{"formula": "HfRu2Zn", "sg": "P4/mmm", "xc": "r²SCAN", "net magnetic moment μ [Bohr magnetons per atom]": 0.15}
{"formula": "Mn4Pd5In", "sg": "#47", "xc": "r²SCAN", "net magnetic moment μ [Bohr magnetons per atom]": 0.00}
{"formula": "MgIn2IrO6", "sg": "#146", "xc": "r²SCAN", "net magnetic moment μ [Bohr magnetons per atom]": 0.00}
{"formula": "Rb2Np2ZrS6", "sg": "C2/m", "xc": "r²SCAN+rVV10", "net magnetic moment μ [Bohr magnetons per atom]": 0.73}
{"formula": "Zn2FeTa2O8", "sg": "#15", "xc": "r²SCAN+U", "net magnetic moment μ [Bohr magnetons per atom]": 0.00}
{"formula": "MgFeCrO4", "sg": "#74", "xc": "r²SCAN+U", "net magnetic moment μ [Bohr magnetons per atom]": 0.29}
{"formula": "Lu6IrO12", "sg": "#148", "xc": "r²SCAN", "net magnetic moment μ [Bohr magnetons per atom]": 0.00}
{"formula": "CaEuAuN", "sg": "#63", "xc": "r²SCAN", "net magnetic moment μ [Bohr magnetons per atom]": 1.72}
{"formula": "Tl2CoNp3O12", "sg": "#12", "xc": "r²SCAN", "net magnetic moment μ [Bohr magnetons per atom]": 0.00}
{"formula": "TiCo4Si2", "sg": "#136", "xc": "r²SCAN", "net magnetic moment μ [Bohr magnetons per atom]": 0.88}
{"formula": "HfFe6P4", "sg": "#187", "xc": "r²SCAN", "net magnetic moment μ [Bohr magnetons per atom]": 0.00}
{"formula": "Pu3Br7Cl", "sg": "#156", "xc": "r²SCAN+rVV10", "net magnetic moment μ [Bohr magnetons per atom]": 1.45}
{"formula": "Co2AuSe4", "sg": "#227", "xc": "r²SCAN", "net magnetic moment μ [Bohr magnetons per atom]": 0.00}
{"formula": "Hf4PdGa", "sg": "P4/mcc", "xc": "r²SCAN", "net magnetic moment μ [Bohr magnetons per atom]": 0.00}
{"formula": "Na2U2O5F2", "sg": "#139", "xc": "r²SCAN+U", "net magnetic moment μ [Bohr magnetons per atom]": 0.00}
{"formula": "CrMnPt14", "sg": "#123", "xc": "r²SCAN", "net magnetic moment μ [Bohr magnetons per atom]": 0.14}